Formula  Space group  Case  Theory  Result
PrZn3MnN4  P21/m  -  r²SCAN  volumetric mass density 6.47 g/cm^3; energy relative to competing phases 81 meV/atom; electronic DOS g(EF) 0.12 per eV per atom
Mn-Ir-Al compound Mn₄Ir₃Al  P4/mmm, no. 123  -  r²SCAN  volumetric mass density 12.36 g/cm^3; energy relative to competing phases 38 meV/atom; E_coh 5.27 eV/atom; electronic DOS g(EF) 0.19 per eV per atom
Nb-V-Cr-Al compound NbV₃Cr₄Al₄  P3̄m1, no. 164  -  r²SCAN  volumetric mass density 5.31 g/cm^3; energy relative to competing phases 73 meV/atom; E_coh 4.25 eV/atom; electronic DOS g(EF) 0.33 per eV per atom
gallium tin oxide Ga₂SnO₃  C2/m, no. 12  non-spin-polarized  r2SCAN+rVV10  volumetric mass density 6.34 g/cm^3; E_coh 4.76 eV/atom; electronic DOS g(EF) 0.082 per eV per atom
aluminum zirconium molybdenum sulfide AlZrMoS₅  Cm, no. 8  -  r2SCAN+rVV10  volumetric mass density 3.90 g/cm^3; energy relative to competing phases 42 meV/atom; E_coh 5.21 eV/atom
V-Rh compound V₅Rh₃  P4̄m2, no. 115  -  r²SCAN  volumetric mass density 8.70 g/cm^3; energy relative to competing phases 33 meV/atom; E_coh 5.33 eV/atom; electronic DOS g(EF) 1.03 per eV per atom
ruthenium iridium oxide Ru₂IrO₇  P4₂/mmc, no. 131  -  r2SCAN+rVV10  volumetric mass density 7.71 g/cm^3; energy relative to competing phases 282 meV/atom; E_coh 4.87 eV/atom; electronic DOS g(EF) 0.36 per eV per atom
copper tantalum oxide CuTaO₃  R3̄c, no. 167  -  r2SCAN+rVV10  volumetric mass density 8.90 g/cm^3; energy relative to competing phases 76 meV/atom; E_coh 6.48 eV/atom